Simulation summary

## Fr₂H₂Pt(100) (I4/mmm, No. 139), 4.4 Å thick film
HISS results
VBM depth below vacuum: 2.90 eV

## MgCu3Zn9 (P-1), neutral Zn vacancy (12-fold site), 26-atom cell, from the pure elements
r2SCAN meta-GGA results
formation enthalpy: 0.66 eV

## ordered Sc₀.₆₂₅Al₀.₃₇₅N (P2/m, No. 10), substitutional mercury impurity at the aluminum site (site 1 of 2), 1 out of 6
DFT-LDA results
remark: doubtful: the moment doesn't fit the electron count, so bands are partly filled on this k-mesh
total magnetic moment per cell: 0.663 Bohr magnetons
highest spin moment of any atom: 0.099 Bohr magnetons

## La4AlSn3 (Pmm2), Cd substituting for Al, 1 in 4
rMS-RPBEl results
DOS within ~0.4 eV of EF: 0.855 states/eV per atom